First-principles data

With r²SCAN, we obtain for YGa2Bi (#123) an interband part of Im ε(ω) at a photon energy of 3 eV of 13 and an interband part of Im ε(ω) at a photon energy of 5 eV of 6.7.
Calculations on Sr2MnSnO6 (#123) with r²SCAN+U yield a compression modulus of 173 GPa.
Calculations on Tl2NbBr4F2 (I4/mmm) with HSE yield a calculated direct band gap of 2.36 eV.
With HSE, we obtain for AgSbS2 (silver antimony sulfide) (#11) a calculated band gap of 1.4 eV. Measurements on AgSbS2 (phase not stated) find a band gap of 1.72 eV.
Calculations on Zr2CBi (#194) with r²SCAN yield a real part ε1 of the complex permittivity for 633 nm light of -1.4 and an imaginary permittivity ε″ at 633 nm of 16.
Calculations on ThCoBi (#216) with r²SCAN yield a nearest-neighbour bond length d(Co–Bi) of 2.86 Å and a nearest-neighbour bond length d(Th–Co) of 2.86 Å.
Calculations on CaZn9Al2 (I41/amd) with r²SCAN yield a ρλ product along the least favorable axis of 22.2 ×10⁻¹⁶ Ω m².
Calculations on K3In2RhO6 (#12) with r²SCAN yield a main component Vzz of the EFG tensor at In of 8.19 ×10²¹ V/m², a quadrupole asymmetry parameter for indium of 0.01, an In quadrupolar coupling magnitude of 153 MHz, an In NQR frequency ν_NQR (highest line) of 25.5 MHz, a main component Vzz of the EFG tensor at Rh of -2.78 ×10²¹ V/m² and a quadrupole asymmetry parameter for rhodium of 0.01.